Calculated properties

AuGeP (C2); r2SCAN+SOC (remark: The undoped crystal's own electrons and holes change the coefficient by 10 μV/K or more up to 10¹⁸ per cm³ at 600 K and up to 10¹⁹ at 900 K, and the second set's often at heavier doping and lower temperature too. Those values hang on the gap, and on giving electrons and holes the same relaxation time. r2SCAN usually makes a gap too narrow. HSE06 gives these bands a gap of 0.57 eV); undoped Seebeck coefficient at 300 K in the density-of-states scattering model -328 uV/K; undoped Seebeck coefficient at 600 K in the density-of-states scattering model -164 uV/K; undoped Seebeck coefficient at 900 K in the density-of-states scattering model -86 uV/K